DFT results

Q: What does DFT (r2SCAN) give for the (10-11) surface of Ta2W3Mo2 (space group R-3m) (11.4 Å film)?
A: The surface energy is 3.5 J/m^2.

Task: estimate the DFT (r2SCAN) result for the (11-20) surface of ScCrAs2 (space group R-3m) (5.6 Å film).
Answer: surface energy 1.4 J/m^2

Task: estimate the BEEF-vdW result for the orthorhombic MgHf3N (1 1 0) surface (space group Cmcm, No. 63) (9.4 Å slab) (remark: doubtful: it includes the strain energy of another functional's geometry).
Answer: surface energy 2.1 J/m^2

Q: What does hybrid DFT (HSE06) give for the tetragonal YScSi (1 0 0) surface (space group I4/mmm, No. 139) (8.3 Å slab) (remark: doubtful: it includes the strain energy of another functional's geometry)?
A: The surface energy is 1.4 J/m^2.

Task: estimate the PET-OMAD-S (machine-learned potential) result for the (110) surface of Sc3BiTe2 (space group I4/mmm) (11.7 Å film).
Answer: surface energy 0.4 J/m^2

Q: What does DFT (LDA) give for the hexagonal Mg3Y3AgZn2 (10-10) surface (space group P-62m, No. 189) (19.4 Å slab) (remark: doubtful: it includes the strain energy of another functional's geometry)?
A: The surface energy is 1.6 J/m^2.

Q: What does DFT (r2SCAN) give for the (110) surface of Ta5Cu (space group C2/m) (9.6 Å film)?
A: The surface energy is 2.8 J/m^2.

Task: estimate the MACE-MPA-0 (machine-learned potential) result for the tetragonal Sc5CoAg4 (1 1 0) surface (space group P4/mmm, No. 123) (6.9 Å slab).
Answer: surface energy 1.1 J/m^2